{"formula": "SnBiAs2", "sg": "R-3m", "xc": "r2SCAN+rVV10", "modulus of rigidity (G) [GPa]": 36.2, "elastic modulus (E) [GPa]": 93.1, "Poisson coefficient": 0.29, "mass density [g/cc]": 7.95, "inverse volume compressibility [GPa]": 72.6, "Ranganathan–Ostoja-Starzewski anisotropy index": 1.4}
{"formula": "triclinic C14H10N4O4", "sg": "P-1", "xc": "r2SCAN+rVV10", "CBM effective mass [m₀]": 6.10}
{"formula": "rhombohedral Zr3C", "sg": "R-3m", "xc": "DFT-r2SCAN", "mean Bader atomic volume of zirconium [Å3]": 20.4, "mean Bader atomic volume of carbon [Å3]": 14.3}
{"formula": "orthorhombic AlFe14Mo", "sg": "Cmmm", "xc": "DFT-r2SCAN", "number of electrons in occupied 4d states per Mo atom": 5.4, "Mo 4d-band center vs. E_F (occupied states) [eV]": -3.18, "number of electrons in occupied 3d states per Fe atom": 6.8, "Fe 3d-band center vs. E_F (occupied states) [eV]": -2.44, "number of electrons in occupied 3p states per Al atom": 2.8, "Al 3p-band center vs. E_F (occupied states) [eV]": -3.73}
{"formula": "tetragonal Ag2RbBr4", "sg": "P42/mmc", "xc": "r2SCAN+rVV10", "electronic density of states at the Fermi level N(E_F) [per eV per atom]": 0.70}
{"formula": "monoclinic Ag3Br2Cl3", "sg": "Cm", "xc": "DFT-HSE06", "calculated minimum direct energy gap [eV]": 0.44, "calculated electronic band gap E_g with SOC included [eV]": 0.34, "calculated min. direct gap (incl. SOC) [eV]": 0.42}
{"formula": "orthorhombic In3IrRh2", "sg": "Cmmm", "xc": "DFT-r2SCAN", "unscreened Drude plasma energy [eV]": 4.29, "lowest principal unscreened plasma frequency [eV]": 4.05, "lowest plasmon energy [eV]": 12.81, "solar absorptance α_s (opaque) [%]": 46, "luminous transmittance T_lum for a 10 nm thin film [%]": 31, "width of the photon-energy range with hyperbolic dispersion [eV]": 0.00}
{"formula": "monoclinic MgCuAs2O7", "sg": "P21/c", "xc": "DFT-HSE06", "calculated energy gap [eV]": 4.31}
{"formula": "monoclinic ordered Rb0.5Na0.5PuI4", "sg": "P2/m", "xc": "r2SCAN+U", "net magnetization [T]": 0.21}
{"formula": "C10H18N4O2", "sg": "P21212", "xc": "r2SCAN+rVV10 shifted to the HSE06 gap", "lowest photon energy with direct absorption coefficient α_dir ≥ 1 μm⁻¹ [eV]": 5.98, "calculated absorption onset relative to the band gap [eV]": 0.18, "lowest photon energy with direct absorption coefficient α_dir ≥ 10 μm⁻¹ [eV]": 6.30, "direct-transition absorption coefficient α(589 nm) [per μm]": 0.00, "theoretical maximum power conversion efficiency of a 0.5 μm thick solar cell from direct absorption [%]": 0.0}
{"formula": "monoclinic Pu2InK3S6", "sg": "C2/m", "xc": "r2SCAN+rVV10", "unsigned on-site spin magnetic moment (Pu, w/ SOC) [μ_B]": 4.56}
{"formula": "tetragonal In3Y2Sr", "sg": "P4/mmm", "xc": "DFT-r2SCAN", "bulk modulus [GPa]": 48}
{"formula": "NbWCo", "sg": "Fddd", "xc": "DFT-r2SCAN", "number of electrons in occupied 4d states per Nb atom": 4.3, "Nb 4d-band center vs. E_F (occupied states) [eV]": -2.43, "number of electrons in occupied 5d states per W atom": 4.9, "W 5d-band center vs. E_F (occupied states) [eV]": -2.54, "number of electrons in occupied 3d states per Co atom": 7.8, "Co 3d-band center vs. E_F (occupied states) [eV]": -2.35}
{"formula": "rock-salt BiSc", "sg": "Fm-3m", "xc": "r2SCAN+rVV10", "number of electrons in occupied 3d states per Sc atom": 1.8, "Sc 3d-band center vs. E_F (occupied states) [eV]": -2.14, "number of electrons in occupied 6s states per Bi atom": 1.7, "Bi 6s-band center vs. E_F (occupied states) [eV]": -11.07, "number of electrons in occupied 6p states per Bi atom": 4.0, "Bi 6p-band center vs. E_F (occupied states) [eV]": -2.57}
{"formula": "C17H13FN2OS", "sg": "P-1", "xc": "r2SCAN+rVV10", "electron effective mass m_e* at 5° to [1−10] [m₀]": 1.0, "electron effective mass at 22° from the a axis [m₀]": 15}
{"formula": "orthorhombic Ag4Mg5Ba2", "sg": "Fmmm", "xc": "DFT-r2SCAN", "electronic density of states at the Fermi level N(E_F) [per eV per atom]": 0.43}
{"formula": "cubic Sn4Ni3U3", "sg": "I-43d", "xc": "DFT-r2SCAN", "free-carrier plasma frequency [eV]": 1.25, "Fermi velocity v_F (rms) [×10⁵ m/s]": 1.15, "bulk resistivity × electron mean free path [×10⁻¹⁶ Ω m²]": 39.2}
{"formula": "orthorhombic Sn3Sc", "sg": "Cmcm", "xc": "DFT-r2SCAN", "Sc 3d partial density of states at the Fermi level per eV per Sc atom": 0.54, "Sn 5s partial density of states at the Fermi level per eV per Sn atom": 0.037, "Sn 5p partial density of states at the Fermi level per eV per Sn atom": 0.25}
{"formula": "α-Co2P2O7", "sg": "P21/c", "xc": "r2SCAN+U shifted to the HSE06 gap", "lowest photon energy with direct absorption coefficient α_dir ≥ 1 μm⁻¹ [eV]": 4.74, "calculated absorption onset relative to the band gap [eV]": 0.07, "lowest photon energy with direct absorption coefficient α_dir ≥ 10 μm⁻¹ [eV]": 6.55, "direct-transition absorption coefficient α(589 nm) [per μm]": 0.00, "theoretical maximum power conversion efficiency of a 0.5 μm thick solar cell from direct absorption [%]": 0.0}
{"formula": "CsLa2CuSeS3", "sg": "Cmcm", "xc": "r2SCAN+rVV10", "CBM effective mass [m₀]": 0.85}
{"formula": "hexagonal TlLiSeO4", "sg": "P63", "xc": "DFT-r2SCAN", "V_zz at the Se nucleus [×10²¹ V/m²]": 0.31, "quadrupole asymmetry parameter for selenium": 0.00}
{"formula": "cubic GaPtMnTi", "sg": "F-43m", "xc": "DFT-r2SCAN", "average spin moment m_s per Mn site including the moments it induces [μ_B]": 3.29}
{"formula": "Y2Ir3PtSi4", "sg": "P-4m2", "xc": "DFT-r2SCAN", "number of electrons in occupied 4d states per Y atom": 2.1, "Y 4d-band center vs. E_F (occupied states) [eV]": -2.98, "number of electrons in occupied 5d states per Ir atom": 8.1, "Ir 5d-band center vs. E_F (occupied states) [eV]": -3.55, "number of electrons in occupied 5d states per Pt atom": 8.9, "Pt 5d-band center vs. E_F (occupied states) [eV]": -4.69}
{"formula": "monoclinic AlPdLa4", "sg": "P21/m", "xc": "DFT-r2SCAN", "abs. cross section per particle volume (small sphere in water, 400–700 nm) [μm²/μm³]": 18, "abs. cross section per particle volume (small sphere in water, 700–1350 nm) [μm²/μm³]": 4.2}
{"formula": "monoclinic MoZrCa2O6", "sg": "P21/c", "xc": "r2SCAN+U", "m_h* (∥ b) [m₀]": 5.0, "effective mass of holes at 17° to the a-axis [m₀]": 5.3, "m_h at 17° to the (001) plane normal [m₀]": 18}
{"formula": "Ba2Mg17", "sg": "R-3m", "xc": "DFT-r2SCAN", "calculated energy gap [eV]": 0.00}
{"formula": "tetragonal ZnRuZrSc", "sg": "P4mm", "xc": "DFT-r2SCAN", "lightness (L*)": 78, "colour parameter a*": -1, "CIE 1976 b* coordinate": 6, "CIELAB chroma": 6}
{"formula": "hexagonal CeHTe", "sg": "P63/mmc", "xc": "DFT-r2SCAN", "m_n* parallel to the (001) plane [m₀]": 14, "electron effective mass along the c axis [m₀]": 2.9}
{"formula": "AgPdSe2", "sg": "R3m", "xc": "DFT-r2SCAN", "unscreened Drude plasma energy [eV]": 3.95, "lowest principal unscreened plasma frequency [eV]": 3.84, "lowest plasmon energy [eV]": 16.62, "−Re(ε)/Im(ε) at a wavelength of 633 nm": 0.01, "solar absorptance α_s (opaque) [%]": 45, "luminous transmittance T_lum for a 10 nm thin film [%]": 32}
{"formula": "rhombohedral MgTe", "sg": "R-3m", "xc": "r2SCAN+rVV10", "VB1–VB2 splitting [eV]": 0.38}
{"formula": "tetragonal GaOsSc2", "sg": "P4/mmm", "xc": "DFT-r2SCAN", "resistivity–mean free path product along the worst axis [×10⁻¹⁶ Ω m²]": 18.6}
{"formula": "monoclinic C6H16N2O6", "sg": "P21", "xc": "DFT-HSE06", "calculated minimum direct energy gap [eV]": 5.52, "calculated electronic band gap E_g with SOC included [eV]": 5.48}